## CuAl in R-3m, rhombohedral
GGA-PBE results
density of states within about 0.2 eV of the Fermi level: 0.316 states/eV per atom
Drude plasma energy (mean over directions): 7.417 eV
Drude plasma energy (in the basal plane): 7.465 eV
Drude plasma energy (along c): 7.321 eV
resistivity times mean free path, ρλ (mean over directions): 9.186 10⁻¹⁶ Ω m²
resistivity times mean free path, ρλ (in the basal plane): 9.063 10⁻¹⁶ Ω m²

## Zr6BSnSi in P-62c, hexagonal
LDA results
remark: doubtful: it includes the strain energy of another functional's geometry
formation energy: -0.6 eV per atom

## CrMoB4 in P-6m2, hexagonal
PET-OMat-S (machine-learned potential) results
remark: without LO-TO splitting
highest zone-center phonon: 966 cm⁻¹

## Ni4Si3Ge in Pm, monoclinic, -2.25% biaxial strain in the (001) plane
GGA-PBE results
volume: 12 Å³ per atom

## Cs5Sr2As3 in I4/mmm, +1.5% biaxial strain in the (100) plane
WC results
volume: 40 Å³ per atom

## LuTiSeO6 in P312, trigonal, at 4 GPa
GGA-PBEsol results
remark: doubtful: the average over energy may be far from the value at the Fermi level itself, and can even change the other way
density of states within about 0.2 eV of the Fermi level: 0.475 states/eV per atom

## VAl5 in R-3c
GGA-PBE results
formation energy: -0.2 eV per atom

## barium plumbate in Pm-3m, cubic, on the lattice of BaMoO3
GGA-PBE results
mean distance to the nearest neighbour: 2.201 Å
mean distance from the Pb site to its 6 nearest neighbours: 2.032 Å